Calculations on Ba2AcIrO6 in C2/m, no. 12 with r2SCAN yield a mean atomic volume of 16.4 Å³ per atom.
Calculations on V5W2Ir in I4/mmm, no. 139 with r2SCAN yield a lightness (L*) of 81, a CIE 1976 a* coordinate of 2, a CIELAB b* (+ yellow, − blue) of 4 and a colour coordinate C* (CIELAB) of 4.
With r²SCAN+rVV10, we obtain for TlBiO2 in C2/c, no. 15 a bulk modulus K of 27 GPa.
Calculations on chalcopyrite MgSnAs2 in I-42d, no. 122 with r²SCAN+rVV10 shifted to the HSE06 gap yield a calculated absorption threshold measured from the band-gap energy of 0.11 eV, a lowest photon energy with direct absorption coefficient α_dir ≥ 10 μm⁻¹ of 2.29 eV, a direct absorption coefficient at 589 nm of 6.5 per μm and a limiting efficiency of a 0.5-micrometre-thick solar cell based on the direct absorption spectrum of 29.8 %.
With r2SCAN, we obtain for PaPd6In in P4/mmm, no. 123 a mean imaginary part of the interband dielectric function from 800 to 2500 nm of 28.
With r2SCAN, we obtain for BaCu4Al2 in I4/mcm, no. 140 a formation energy per atom of -0.17 eV atom⁻¹.
With r2SCAN, we obtain for TmPtGa in Pnma an ε_2^inter(0.5 eV) of 70, an ε_2^inter(0.75 eV) of 54, an ε_2^inter(1 eV) of 38, an ε_2^inter(1.25 eV) of 23, an ε_2^inter(1.5 eV) of 17 and an ε_2^inter(2 eV) of 12.
Calculations on Sc3Co2Ga7 in P2/m with r2SCAN yield a Ga 4p orbital occupancy per atom of 2.3 and a centroid of the occupied Ga 4p PDOS (E_F = 0) of -3.22 eV.